{"compound": "amorphous In-Zn oxide (In:Zn = 5:1)", "system": "Zn atom (bonded to 4 O at 1.92 to 2.09 Å), defect-free, quenched sample 3", "method": "LAK on r²SCAN geometries", "remark": "such values missed their lab check; a learned potential made the glass", "QCC C_Q for Zn-67 [MHz]": 23.6}
{"compound": "cubic AlAs (aluminium arsenide)", "space_group": "F-43m, No. 216", "system": "substitutional Be on the Al site at the As-core 90° Shockley partial, Burgers vector 1/6⟨112⟩, line along ⟨110⟩, glide plane (111), core structure: glide set, with the double-period reconstruction, one defect per 16.1 Å of line", "method": "r2SCAN", "nearest-neighbour distance of Be in the bulk, charge state -1 [angstrom]": 2.31, "Lowdin charge of Be, bulk defect in charge state -1 [e]": 1.38}
{"compound": "gas-phase abstraction Rh(EtCp)(chd) + CH3 → Rh(cyclo[C(CHCH3)CHCHCHCH])(chd) + CH4", "system": "chd: 1,3-cyclohexadiene", "method": "transition-state theory with Eckart tunneling on PBE0-D3(BJ)//ωB97X-D3(BJ)", "remark": "not checked against measurements", "log₁₀[k∞(100 °C)/(cm³ molec⁻¹ s⁻¹)]": -15.7, "log₁₀[k∞(200 °C)/(cm³ molec⁻¹ s⁻¹)]": -15.2, "log₁₀[k∞(300 °C)/(cm³ molec⁻¹ s⁻¹)]": -14.8, "log₁₀[k∞(400 °C)/(cm³ molec⁻¹ s⁻¹)]": -14.5}
{"compound": "surface-fluorinated monoclinic HfO2(001) bearing 7.6 bridging fluorine atoms per square nanometer", "system": "O atom (in C2H5O; bonded to C, and to Hf of the surface) of reacted Si(OEt)4 (split into C6H15O3Si (on Hf and O) and C2H5O (on Hf)), at a coverage of 0.95/nm²", "method": "r²SCAN on r²SCAN+rVV10 geometries", "remark": "one of several forms of this termination; the surface is metastable, as it has a lower form; other products may be lower", "O Bader charge (ground state) [e]": -1.19, "Bader charge of O with the core hole (hole charge included) [e]": -0.70, "change in adsorbate Bader electron population from the ground state to the core-hole state (overestimates electron transfer)": 0.28}
{"compound": "bare C54-TiSi2(001)", "system": "surface Ti atom (bonded to 8 Si, and to N of the adsorbate; 0.1 Å below the adsorbate-free surface's top heavy atom) beside intact adsorbed NH, coverage 0.64 per nm²", "method": "r²SCAN on r²SCAN+rVV10 geometries", "remark": "the thin slab distorts; the surface is metastable, as it has a lower form", "Ti Bader charge (ground state) [e]": 1.22, "Bader charge of Ti with the core hole (hole charge included) [e]": 0.82}
{"compound": "3R-moly disulfide", "space_group": "R3m, No. 160", "system": "vanadium on the Mo site, under the most favourable growth conditions for the dopant, Δμ_V = -3.09 eV and Δμ_Mo = -2.86 eV relative to the elemental phases", "method": "r²SCAN+rVV10 with HSE06 band edges + a hydrogenic model with r²SCAN's band mass", "remark": "not checked against measurements", "defect formation energy at the valence band maximum (q = 0) [eV]": 0.33}
{"compound": "hexagonal Ru (elemental ruthenium)", "space_group": "P63/mmc, No. 194", "system": "self-supporting film (orientation (11-20), thickness 0.68 nm), 5-atomic-layer slab, ordered F adsorption on the top side at a coverage of 5 × 10¹⁴ atoms/cm², conduction along [1-100] at 300 K", "method": "PBEsol on rescaled r²SCAN geometries", "remark": "not checked against measurements; functionals differ widely on its moments", "ballistic conductance per unit width [G₀/nm]": 6.05, "ballistic conductance per unit area [×10¹⁵ S/m²]": 0.697, "ballistic conductance per area normalized to the bulk value": 0.492, "relative conductivity σ/σ_bulk (constant-τ approximation, same τ for both)": 0.157, "G_bal/G_bal,clean along the same crystal direction": 0.848}
{"compound": "O at an interstitial site in amorphous In-Ga-Zn oxide (In:Ga:Zn = 5:1:6 at. ratio)", "system": "at a site where it rests at charge 0 as a peroxide ion, with O bonded to In at 2.17 Å, Zn at 2.21 Å, In at 2.55 Å, and O bonded to In at 2.13 Å, In at 2.38 Å, In at 2.41 Å, Fermi level at the conduction band minimum, against ½O2", "method": "r2SCAN", "remark": "a learned potential made the glass; not checked against measurements, and a related check on crystals missed; one site in one model", "formation energy of the defect in the -2 charge state [eV]": -1.06}
{"compound": "monoclinic gallium sesquioxide", "system": "Li(Ga)–Zr(Ga) center, charge +1, spin 1, on the Ga site with 4 O at a mean 1.84 Å and the Ga site with 6 O at a mean 2.00 Å, about C1 symmetry, nucleus: Zr with 6 O at 2.03 to 2.17 Å, part of the defect, 4.85 Å from the atom with the most spin", "method": "r²SCAN on HSE06 geometries", "remark": "the isotropic part lacks core polarization; in a test radical the isotropic part was over 25% off the all-electron value", "anisotropic component (A∥ − A_iso)/2 of the ⁹¹Zr hyperfine tensor [MHz]": -0.04}
{"compound": "Si-on-Al substitutional defect near the amorphous Al2O3/amorphous SiO2 heterointerface", "system": "distance to interface 2 = 1.0 Å, in a-Al2O3, O coordination number 4", "method": "HISS", "remark": "one site in one model; the glass itself may hold the carrier; the same calculation in HSE06 missed its lab check", "(+1/-1) charge transition level above the VBM of amorphous Al2O3 [eV]": 6.33}
{"compound": "amorphous In-Ga oxide (In:Ga = 1:2)", "system": "O atom (bonded to 1 In and 2 Ga at 1.81 to 2.28 Å) (the higher in coupling of 2 such), defect-free, quenched sample 8", "method": "LAK on r²SCAN geometries", "remark": "such values missed their lab check; a learned potential made the glass", "C_Q(¹⁷O) [MHz]": 5.67}
{"compound": "zircon-type hafnium(IV) silicate", "system": "Ti(i) defect, in the lowest-energy configuration along its migration path", "method": "HSE06", "remark": "depends on the cell's size; a rival form or path lies close; not checked against measurements", "minimum eigenvalue of the elastic dipole tensor P(q = +4), electron chemical potential at the VBM (positive for a defect that expands the host) [eV]": 15.9, "intermediate principal value of the elastic dipole tensor (positive = expansive) for charge state +4, Fermi level at the VBM [eV]": 23.9, "maximum eigenvalue of the elastic dipole tensor Pij for q = +4 and EF = E_VBM (positive = expansive) [eV]": 28.2}
{"compound": "intermediate of the gas-phase silylation Mo(CH2CHCH2)Cp(CO)2 + Si2Cl6 → Mo(SiCl3)Cp(CO)2 + SiCl3CH2CHCH2", "system": "singlet, whose only reacting bonds are the old Mo-C and the new Mo-Si, off the path", "method": "PW6B95-D3(BJ)//ωB97X-D3(BJ)", "remark": "not checked against measurements", "H(298 K) − ΣH(free reactants, 298 K) [kJ mol⁻¹]": 60.5}
{"compound": "polar Pca2₁ phase of Hf0.5Zr0.5O2 with 6.25 cat.% Sr and compensating vacancies on 3.12% of O sites", "system": "εxx = εyy = +2% referred to the polar phase's (001) plane, this phase's own lowest-energy orientation, one SQS realization, Hf15Zr15Sr2O62", "method": "PBEsol", "remark": "not checked against measurements", "total energy relative to the ferroelectric orthorhombic (Pca2_1) film [meV per formula unit]": -17.2}
{"compound": "bare CoSi2(111), ending in a Si-Co-Si trilayer", "system": "surface Co atom (bonded to 7 Si, and to I of the adsorbate; 0.5 Å below the adsorbate-free surface's top heavy atom; one of 3 alike) beside reacted SiI4 (split into I2Si (on Co and Si) and 2 × I (on Co and Si)), coverage 0.91 per nm²", "method": "r²SCAN on r²SCAN+rVV10 geometries", "remark": "other products may be lower", "Co Bader charge (ground state) [e]": -0.90, "Bader charge of Co with the core hole (hole charge included) [e]": -0.64, "difference between the highest and lowest initial-state Co 2p3/2 shifts of like atoms [eV]": 0.14}
{"compound": "reactant complex of the gas-phase ligand exchange Ru(acac)2(CO)2 + AlH3 → RuH(acac)(CO)2 + AlH2(acac)", "system": "singlet; acac: acetylacetonate", "method": "PW6B95-D3(BJ)//ωB97X-D3(BJ)", "remark": "not checked against measurements", "H(298 K) − ΣH(free reactants, 298 K) [kJ mol⁻¹]": -103.1}
{"compound": "OH/H-terminated Ge(100)-(2×1) (one of each per dimer, all OH on the same side of the dimer row)", "system": "band of the Ge-O stretch of O bonded to Ge and Mo (mixed with the Mo-O stretch of O bonded to Ge and Mo; one mode per cell) at the reacting site after the step O-H* + MoO2Cl2 → O-MoO2Cl* + HCl, 1.3 nm² surface cell", "method": "rev-vdW-DF2", "remark": "the product may have lower forms", "harm. freq. [cm^-1]": 439}
{"compound": "IM3 of Si–N bond cleavage by F⁻(aq), Si(OH)3–N(CH3)SiH3 model cluster of SiCN", "system": "3 further explicit waters, etchant at 1 mol/L, associative path; at this point: adduct", "method": "ωB97M-V/SMD//B3LYP-D4", "Si(central)–N(leaving) Wiberg index": 0.33, "IAO partial charge of the central Si [e]": 1.86, "IAO-derived partial atomic charge on the N being displaced [e]": -0.79, "Wiberg bond index of the newly formed Si–F bond": 0.50}
{"compound": "(111) facet of Y2O3 in the bixbyite structure, hydroxylated to 3.1 bridging OH per nm²", "system": "C atom (in C2H3O2; bonded to 2 O and C) of reacted acetic acid (split into C2H3O2 (on Y) and H (on O)), at a coverage of 0.52/nm²", "method": "PBEsol ΔSCF on r²SCAN+rVV10 geometries", "remark": "not checked against measurements; other products may be lower; less sure, as electrons probably drifted into a level that the hole pulls down", "BE(C 1s) − BE(C 1s, C bonded to 2 O and C in AcOH gas) [eV]": -2.57}
{"compound": "exit-channel complex of the protolysis SiF3OCH3(g) + CH3OH(g) → SiF2(OCH3)2(g) + HF(g)", "system": "calculated as a singlet", "method": "ωB97X-D3(BJ)", "ΔS with respect to the free reactants at 298 K and 1 bar [J/(mol K)]": -138.3, "sum of Hirshfeld atomic charges Σq over the fragment from reactant 1 [e]": -0.11}
{"compound": "Mo(110), with half a layer of O in threefold hollows (2×1), then modified (added F: 7.2 per nm²)", "system": "recoil ejection of MoO from the surface, kick along the outward normal to the group MoO as a whole with ligands that it shared with its neighbours, which has 10 Mo-Mo, 1 Mo-F, 1 Mo-O and 2 O-Mo bonds to the surface and whose Mo lies 1.42 Å below the highest atom, 1.12 nm² cell at 0 K", "method": "r2SCAN", "Bader effective charge of the struck molybdenum atom before momentum transfer [e]": 0.84, "mean Bader charge ⟨q_F⟩ of its bonding partners before the recoil [e]": -0.65, "mean Bader charge ⟨q_Mo⟩ of its bonding partners before the recoil [e]": 0.44, "mean Bader charge ⟨q_O⟩ of its bonding partners before the recoil [e]": -0.91}
{"compound": "ZrSiO4", "space_group": "I41/amd", "system": "N on O's site next to P on Si's site, charge -1, spin 1/2, about C1 symmetry, nucleus: O with 1 Si at 1.61 Å and 2 Zr at 2.19 to 2.22 Å, 2.22 Å from the atom with the most spin", "method": "HSE06", "remark": "this charge is never the stable one; the sign means little, as η is near 1", "¹⁷O quadrupole coupling constant [MHz]": -2.74, "η_EFG": 0.95}
{"compound": "cubic Rh (elemental rhodium)", "space_group": "Fm-3m, No. 225", "system": "random substitution of rhodium by molybdenum, c = 5.8/100 per lattice site", "method": "r²SCAN on PBEsol geometries", "electronic density of states at the Fermi energy, N(EF) [states/(eV atom)]": 1.1}
{"compound": "pristine Ni(111)", "system": "ordered monolayer of the phosphonic acid C8H19O3P (R-PO(OH)2 → RPO3* + H2, R = octyl), molecular coverage 3.85 nm⁻², 1 per periodic cell", "method": "r²SCAN+rVV10 on rev-vdW-DF2 geometries", "remark": "not checked against measurements", "reaction energy per molecule relative to the uncoated surface and gas-phase molecules (negative = favorable) [eV]": -1.49, "work function of the surface without the monolayer [eV]": 5.03}
{"compound": "In-Ga-Zn oxide (amorphous, 1:3:2 metal atomic ratio)", "system": "Ga atom (neighbours O at 1.83, 1.86 and 1.96 Å; H at 1.56 Å; nearest metal Ga at 2.90 Å; 1.56 Å from the defect) at an O vacancy holding two H (charge +2; as one H on metal and a hydroxyl; the missing O was bonded to 2 Ga and 2 Zn; nearest metals Zn at 1.5 Å, Ga at 1.9 Å, Zn at 2.2 Å, Ga at 2.3 Å and Ga at 3.3 Å)", "method": "r²SCAN ΔSCF", "remark": "not checked against measurements; a learned potential made the glass; without the cell's charged background, about 0.2 eV higher per unit of positive charge", "Ga 2p core-level binding energy shift relative to the Ga average in the defect-free film [eV]": 0.49}
{"compound": "wurtzite AlN with Mg on 16.7% of the cation sites and Zr on 16.7% of the cation sites", "system": "(0001) film at +2% biaxial strain, one quasi-random Al32Mg8Zr8N48 cell, lowest unconstrained path found for polarization reversal in 48 formula units", "method": "LDA", "remark": "not checked against measurements", "ferroelectric switching barrier [meV per formula unit]": 48.9}
{"compound": "cubic RhAl (rhodium aluminide)", "space_group": "Pm-3m, No. 221", "system": "W diffusing by the vacancy mechanism, substitutional on the Rh site, paired with V_Rh", "method": "RPBE on r²SCAN geometries", "remark": "the same calculation in r2SCAN missed its lab check", "activation energy of diffusion at a fixed vacancy concentration [eV]": 3.49}
{"compound": "wurtzite gallium mononitride", "space_group": "P63mc, No. 186", "system": "Al(Ga)–V(N) center, total magnetic moment 1 μB for q = +2 and 0 μB for q = +1", "method": "HSE06", "remark": "one charge is never the lowest (negative U); the pair isn't bound at some charges", "total mass-weighted distortion ΔQ (+2/+1) [amu^½ Å]": 3.34, "maximum ionic displacement between the +2 and +1 charge states [angstrom]": 0.22}
{"compound": "quartz (silicon(IV) oxide)", "space_group": "P3221, No. 154", "system": "Ge(Si)–Zr(Si) center, total magnetic moment 0 μB for q = 0 and 1 μB for q = -1", "method": "r2SCAN", "remark": "the same atoms are lower as another defect; the pair isn't bound at some charges; one vibration describes it poorly; such barriers missed their lab check, and real ones can be far lower", "classical hole-capture energy barrier from the crossing of the configuration-coordinate curves, initial charge -1 [eV]": 2.00}
{"compound": "bare Co(0001)", "system": "S atom (bonded to 2 H, and to 2 Co of the surface) of intact adsorbed H2S, coverage 1.19 per nm²", "method": "RPBE ΔSCF on r²SCAN+rVV10 geometries", "remark": "not checked against measurements; at best metastable, as a reacted form is lower", "shift in S 2p3/2 core ionisation energy (binding energy plus adsorbate-free surface work function) relative to sulfur attached to 2 H in H2S gas [eV]": -1.44}
{"compound": "TiN (titanium(III) nitride)", "space_group": "Fm-3m, No. 225", "system": "periodically ordered alloy containing 1 Mn_Ti per 8 Ti lattice sites, neutral Ti7MnN8 cell of symmetry Fm-3m, in tension along [100], other stresses relaxed", "method": "r2SCAN", "true tensile stress at 15% strain [GPa]": 30.6, "true tensile stress at 17.5% strain [GPa]": 30.4, "true tensile stress at 20% strain [GPa]": 29.4}
{"compound": "HfZrO4 (hafnium zirconate)", "space_group": "Pc, No. 7", "system": "Mg(Hf)–W(Hf) center, polar orthorhombic phase, Hf and Zr in alternate (001) planes, charge +1, spin 1/2, about C1 symmetry, nucleus: W with 7 O at 1.77 to 2.27 Å, part of the defect, 3.77 Å from the atom with the most spin", "method": "DD-PBE0 on HSE06 geometries", "remark": "transition-metal guests' couplings missed their lab check; the PAW potential made test molecules' isotropic parts too large; the isotropic part lacks core polarization", "tungsten-183 isotropic HFCC [MHz]": -0.71}